DFT results

According to r2SCAN, a lattice W atom given an initial recoil energy in tungsten disulfide (2H phase, S coordination 6, 150 atoms, 0 K, r2SCAN+rVV10 a and c, Miller-Bravais recoil direction [1 -0.71 -0.29 -0.73], 24° from the nearest bond, impact parameter 1.0 Å relative to the S atom 2.2 Å ahead, one trajectory, recoil energy 18.8 eV) (remark: not checked against measurements) has a stored defect energy after relaxation of 9.56 eV.